How well do first-principles methods describe antifluorite Ag2Te (Fm-3m)?

Density. Calculations give 8.281 g/cm³ with LDA, 7.46 g/cm³ with PBE, 7.77 g/cm³ with r2SCAN+rVV10 and 7.6 g/cm³ with r2SCAN. In the lab it is 8 g/cm³ (β, cubic, X-ray) and 7.98 g/cm³ (isometric high-temperature form, face-centered, above 149.5 C, X-ray cell).

Lattice constant a. Calculations give 6.729 Å with PBE and 6.506 Å with LDA. Experiment gives 6.585 Å (silver telluride II, cubic), 6.572 Å (α, cubic) and 6.58 Å (β, cubic).